DFT results

optB88-vdW//rev-vdW-DF2 predicts that the reaction Ir(CH2CHCHCH2)(Cp)* → Ir(Cp)* + CH2CHCHCH2* on Ir(211) precovered with 7.7 O per nm² (1.82 nm² cell) (remark: the same calculation in rev-vdW-DF2 missed its lab check on clean surfaces' barriers) has an activation barrier relative to the adsorbed reactant of 0.75 eV, a transition-state energy referenced to the vapour-phase reactant of -1.61 eV and a change in apparent activation energy relative to the clean surface, both measured from the gas phase of 2.51 eV.
optB88-vdW//rev-vdW-DF2 predicts that the reaction MoH2Cp2* → MoH2(Cp)* + (Cp)* on Mo(110) (remark: the same calculation in rev-vdW-DF2 missed its lab check; an adsorbate's ring lies on the surface, and has nearly left its metal; it probably has a faster way to split) has an activation barrier relative to the adsorbed reactant of 0.27 eV.